Computed values

Formula & Case & Method & Remark & In 3d core-level shift (CLS) from the mean In binding energy in the pristine film [eV] \\
\hline
amorphous multicomponent oxide with In, Ga and Zn cations in a mole ratio of 10:1:1 & In atom (neighbours O at 2.08, 2.13, 2.13 and 2.27 Å; H at 1.84 Å; nearest metal In at 3.31 Å; 1.84 Å from the defect) at an O vacancy holding one H (charge +1; as H on metal; the missing O was bonded to 4 In; nearest metals In at 2.1 Å, In at 2.2 Å, In at 2.3 Å, In at 2.6 Å and In at 3.5 Å) & r²SCAN ΔSCF & not checked against measurements; a learned potential made the glass; without the cell's charged background, about 0.2 eV higher per unit of positive charge & 0.31 \\